Calculated properties

* GaN, complex formed by a Mn-on-Ga substitution and a F-on-N substitution, charge +1, spin 5/2, about Cs symmetry, nucleus: Ga with 4 N at 1.92 to 1.96 Å, 3.08 Å from the atom with the most spin, mean of 2 alike: PBEsol on HSE06 geometries (remark: the isotropic part lacks core polarization) isotropic hf interaction constant a of ⁶⁹Ga 8.14 MHz, b(⁶⁹Ga) (axial hf term, A∥ = a + 2b) 0.74 MHz